DFT results

compound & space group & theory & dNN(Al–Al) [angstrom] & nearest-neighbour Ba–Al distance [angstrom] \\
\hline
Ba3Al2 & No. 65 & r²SCAN & 2.66 & 3.58 \\